Computed values

crystal & case & theory & remark & Arrhenius activation energy of molecular desorption (250 °C) [eV] & log10 of the rate constant of molecular desorption in s⁻¹ (150 °C) & log10 of the rate constant of molecular desorption in s⁻¹ (250 °C) & log10 of the rate constant of molecular desorption in s⁻¹ (350 °C) \\
\hline
OH-terminated amorphous SiO2 (4.1 OH nm⁻²) & HfCl4 adsorbed on a full inhibitor layer of CF3COOH (bound by CF3COOH + OH* → C2O2F3* + H2O; 3.4 per nm²), 1.45 nm² cell & transition-state theory on HSE06-D3(BJ)//r2SCAN+rVV10 & not checked against measurements; one patch of a glass that a learned potential made; the slab has a lower form; with estimated vibrations & 0.62 & 10.5 & 11.9 & 12.8 \\